First-principles data

Formula  System  Method  Remark  Result
ALD surface step H₂O* + F* → HF* + OH* on Mo(110) with 10.7 nm⁻² of preadsorbed F  1.12 nm² cell  r2SCAN+rVV10//rev-vdW-DF2  the same calculation in rev-vdW-DF2 missed its lab check on clean surfaces' barriers; an adsorbed state may be short-lived; the layer has a lower arrangement that the search missed; the layer rearranges into a higher form than its reference, and a lower one may exist  reverse activation barrier from the separately adsorbed products 0.66 eV
H₂* → 2 H* on EtCp-precovered Rh(111) (2.5 EtCp/nm²)  1.57 nm² cell  optB88-vdW//rev-vdW-DF2  the same calculation in rev-vdW-DF2 missed its lab check on clean surfaces' barriers  reverse activation barrier from the separately adsorbed products 0.74 eV; energy of the transition state relative to the gas-phase reactant 0.06 eV
the reaction H2* → 2 H* on Ru(0001) precovered with 11.8 O per nm²  1.02 nm² cell  optB88-vdW//rev-vdW-DF2  the same calculation in rev-vdW-DF2 missed its lab check on clean surfaces' barriers  reverse activation barrier from the separately adsorbed products 0.44 eV; energy of the transition state relative to the gas-phase reactant 0.30 eV
the reaction Si3H8* → SiH3SiH2SiH2* + H* on Si-terminated tetragonal MoSi2(112) precovered with 12.1 O per nm²  1.24 nm² cell  RPBE//rev-vdW-DF2  the surface itself rearranges; the layer has a lower arrangement that the search missed; may include a further rebuilding of the surface; the saddle is mainly another motion than the bond's breaking  reverse activation barrier from the separately adsorbed products 1.10 eV
dissociation of adsorbed HF into F* and H* on Ir(111) at a F precoverage of 13.6 nm⁻²  1.03 nm² cell  r2SCAN+rVV10//rev-vdW-DF2  the same calculation in rev-vdW-DF2 missed its lab check on clean surfaces' barriers; only an estimate, as no saddle converged; a reactant or product has no intact minimum  reverse activation barrier from the separately adsorbed products 1.05 eV; energy of the transition state relative to the gas-phase reactant 0.72 eV; energy of the transition state less that on the clean surface, both relative to the gas 0.50 eV